DFT results

r²SCAN predicts that the SiGe (001) surface (C2/c, no. 15) (4.8 Å film, hydrogen-capped) has an EA of 2.92 eV.
PET-OMAD-S (machine-learned potential) gives the PdTe₂ (111) surface (Pa3̄, no. 205) (3.8 Å film) a surface formation energy of 0.51 J/m^2.
rVV10 predicts that a neutral Te antisite on the Sb site (site 2 of 2) in GeGa₂Sb₂Te₇ (P3m1, no. 156) (36-atom cell) has a N(E) within ~0.4 eV of EF of 0.438 states/eV per atom.
r²SCAN predicts that a neutral Ni antisite on the Co site (next to 6 Co, 4 Mn and 2 Ni) in MnCo₂Ni (Pmm2, no. 25) (32-atom cell, from the pure elements) (remark: doubtful: it includes the strain energy of another functional's geometry) has a formation enthalpy of -0.30 eV.